First-principles data

unmodified molybdenum (110), ordered monolayer of the sulfonic acid C6H6O3S (R-SO3H → RSO3* + ½ H2, R = phenyl), areal density 4.77 nm⁻², 2-molecule supercell by optB88-vdW on rev-vdW-DF2 geometries (remark: this kind of calculation missed its lab check; such changes were mostly too negative; noisy by about 0.05 eV) → change in work function on coating -2.84 eV